Calculated properties

At the r²SCAN+rVV10 level, cubic CaS (100) on top of cubic GaP (100), lattice match 2 shows a work of separation of 0.838 J/m², a shortest distance across of 2.52 Å and an interface dipole of -1.34 eV.
At the r²SCAN+rVV10 level, Fm-3m CaF2(110) on P63/mmc CuAlO2(10-10) shows a work of separation of 0.836 J/m², a shortest distance across of 1.91 Å and an interface dipole of -2.59 eV.
At the r²SCAN+rVV10 with HSE06 band edges level, the hexagonal LaGa₂ (0001)/cubic BaF₂ (111) contact, lattice match 2 (remark: this method failed a lab check: a barrier's change between two metals on one substrate) shows an electron barrier of 0.990 eV and a hole barrier of 7.84 eV.
According to r2SCAN, Ni₅ZnGa₂ in Cmmm has a bulk modulus of 188 GPa.
At the r²SCAN+rVV10 level, orthorhombic Cu₃Ge (100) on top of rhombohedral InF₃ (0001) shows a shortest distance across of 1.99 Å and an interface dipole of -1.03 eV.
At the r²SCAN+rVV10 level, P4/mmm NbIr(101) on Fm-3m ZrN(100) shows a work of separation of 2.58 J/m², a shortest distance across of 2.21 Å and a contact potential of 2.10 eV.
According to a learned potential, on a structure that it relaxed and DFT didn't, Hf₈CoSi₃ in P422 (partner: Cu(111), face: (1 1 0)) has a work of adhesion to Cu(111) by a learned potential, on a structure that it relaxed and DFT didn't of 3.53 J/m².
According to r²SCAN+rVV10, MgCu2-type YNi₂ (111) on top of trigonal La₂O₃ (0001) has a shortest distance across of 1.97 Å and an interface dipole of 1.30 eV.
At the r²SCAN+rVV10 with HSE06 band edges level, the hexagonal close-packed Os (101̄0)/cubic GaSb (110) contact (remark: this method failed a lab check: a barrier's change between two metals on one substrate) shows an electron barrier of 0.254 eV and a hole barrier of 0.360 eV.
According to r²SCAN with HSE06 band edges, Ru₂Si in contact with InGaAs₂ (110) (remark: this method failed a lab check: a barrier's change between two contacts on one III–V crystal; this method failed a lab check: a barrier's change between two nitrides or other such compounds on Si or Ge) has an electron barrier of -0.280 eV and a hole barrier of 0.799 eV.
According to r²SCAN+rVV10, 3C-Ag (100) on top of α-NdB₃O₆ (101̄) (remark: this method failed a lab check: work of separation) has a work of separation of 0.591 J/m².
According to dielectric-dependent PBE0, GaN with an a-Be₂Y₂O₅ overlayer (remark: a learned potential made the glass) has a calculated insulator gap of 6.58 eV.
According to r²SCAN+rVV10, 3C-Ag (100) on top of cubic BAs (100), lattice match 4 has a shortest distance across of 2.43 Å.
At the r²SCAN+rVV10 level, F-43m GaAs(111)A on R-3m GaGeTe(0001), fit 2 shows a work of separation of 0.368 J/m², a shortest distance across of 3.17 Å and an interface dipole of 0.559 eV.
At the r2SCAN level, HfTaC₂ in Fd3̄m shows a strain at the best match to AlN(0001) that keeps its symmetry of 3.3 %, a smallest cell that fits AlN(0001) within 2% of 109 Å², a strain at the best simple match to AlN(0001) that keeps its symmetry of 3.3 % and a strain at the best simple match to AlN(0001) of 3.3 %.
At the r²SCAN+rVV10 level, cubic LaRu₂ (111) on top of cubic NaCl (100), lattice match 2 shows a shortest distance across of 2.67 Å and an interface dipole of 0.731 eV.
At the HSE06 + SOC level, In0.125Al0.75Ga0.125N/GaN on GaN(0001) shows an electron barrier from the first layer into the second of -0.494 eV, a calculated first layer's gap of 4.08 eV and a calculated second layer's gap of 3.22 eV.
At the r²SCAN+rVV10 level, cubic LaB₆ (111) on top of cubic BaF₂ (111) (remark: this method failed a lab check: work of separation) shows a work of separation of 0.558 J/m².
At the r2SCAN level, Zn₅O₄ in P4̄m2 shows a density of 5.50 g/cm³, a cohesive energy of 3.43 eV/atom and a states at Fermi level of 0.031 per eV per atom.
According to r2SCAN, a Hf₂BSb(101̄2) slab in P6₃/mmc has a work function of 3.54 eV.
According to r²SCAN+rVV10 with HSE06 band edges, a cubic NaBr (110)/tetragonal KAgO (110) heterostructure has a valence offset (film less substrate) of -1.77 eV and a conduction offset (film less substrate) of 0.609 eV.
At the r²SCAN+rVV10 level, P21/c HfO2(111) on P2/c InTaO4(11-1) shows a work of separation of 2.66 J/m², a shortest distance across of 1.96 Å and an interface dipole of 0.0537 eV.
According to r²SCAN+rVV10 with HSE06 band edges, a cubic CaSe (100)/tetragonal Ba₂CaWO₆ (001) heterostructure has a valence offset (film less substrate) of 2.28 eV and a conduction offset (film less substrate) of 0.883 eV.
At the r²SCAN+rVV10 level, cubic NbC (100) on top of simple cubic Po (100) shows a work of separation of 1.15 J/m², a shortest distance across of 3.11 Å and a contact potential of -0.672 eV.